Simulation summary

1. Ag2PbO2 (C2/c): DFT-r2SCAN ρ 8.53 g/cm3, decomposition energy (negative if stable) -15 meV per atom, cohesive energy 3.47 eV/atom
2. LaRe2Si2 (Imma): r2SCAN with the coupling to phonons electronic heat capacity coefficient γel (r2SCAN functional) 4.09 mJ/(mol K²)
3. Na3BiZn2O6 (sodium bismuth zinc oxide) (C2/m): DFT-HSE06 mean atomic volume 11.6 Å^3/atom
4. KLaCdAs2 (Cmc21): r2SCAN+rVV10 calculated energy band gap 1.07 eV